Ca₂PtSn (space group Cmc2₁) was studied in r2SCAN, where its ρ_calc equals 6.489 g cm⁻³, its average distance from each atom to its closest neighbor equals 2.841 Å, its a-axis lattice constant equals 4.707 Å, its b lattice parameter equals 10.22 Å, its unit-cell edge length c equals 8.383 Å and its average distance from the Ca site to its first coordination shell equals 3.375 Å.
BaSrScFeO₆ (space group F4̄3m) was studied in TM (remark: doubtful: the gap is so narrow that the bands may be inverted), where its m_h* (harmonic average over directions) equals 1.230 mₑ.
Mo3S4Te2 (space group P3m1) (-3% biaxial strain in the (0001) plane, other dimensions held) was studied in vdW-DF3-opt2, where its strain-induced change in total energy equals 29.17 meV/atom and its mean in-plane stress (negative in compression) equals -7.552 GPa.
La₄Ti₃O₁₂ (space group R3̄) (applied [112̄0]–[11̄00] shear of +3.6%) was studied in MACE-MPA-0+D3(BJ) (machine-learned potential), where its strain-induced change in total energy equals 4.267 meV/atom and its σ_shear equals 3.108 GPa.
Pt₄TiSSe₉ (space group P3m1) was studied in rVV10, where its isotropic shear modulus μ (Hill approximation) equals 26.51 GPa, its polycrystalline Young's modulus (Hill) equals 67.24 GPa, its C11 equals 141.3 GPa, its C12 equals 47.88 GPa, its C13 equals 29.53 GPa and its C33 equals 38.31 GPa.
Within HSE06+D3(BJ), Ti4SnSe10 (space group P-3m1) (remark: doubtful: it includes the strain energy of another functional's geometry) is found to have a formation energy per atom of -1.08 eV atom⁻¹.
Within optB88-vdW, PbSiC₂ (space group Pmm2) (lattice fixed to that of SnSiC₂) (remark: doubtful) is found to have a mean Fermi velocity ⟨v_F⟩ of 7.162 10⁵ m/s.
FeRh₂Al₄ (space group I4/mmm) was studied in r2SCAN, where its ρ_calc equals 6.220 g cm⁻³, its average distance from each atom to its closest neighbor equals 2.521 Å, its a-axis lattice constant equals 5.801 Å, its unit-cell edge length c equals 5.863 Å and its average Rh-site bond length (8 nearest neighbors) equals 2.521 Å.